DFT results

InAlNSb (R3m) by PET-MAD-S 1.6 (machine-learned potential) => incompressibility 69 GPa
Ga2Al4PAs5 (P3m1, No. 156) by PET-OMat-S (machine-learned potential) => incompressibility 67 GPa
Si2COS (Cc, No. 9) by SevenNet-l3i5 (machine-learned potential) => incompressibility 55 GPa
Cd2NF (R-3m, No. 166) by PET-MAD-S 1.6 (machine-learned potential) => incompressibility 98 GPa
Fe2Co3Ni3 (P-4m2) by EAM (force field) => incompressibility 160 GPa
ZrGeSi4N8 (F-43m, No. 216) by PET-OMAD-S (machine-learned potential) => incompressibility 262 GPa
Cd3Zn2Te5 (cadmium zinc telluride) (Imm2, No. 44) by PET-OMat-S (machine-learned potential) => incompressibility 37 GPa
Bi4PO4Cl (C2/m) by SevenNet-l3i5 (machine-learned potential) => incompressibility 45 GPa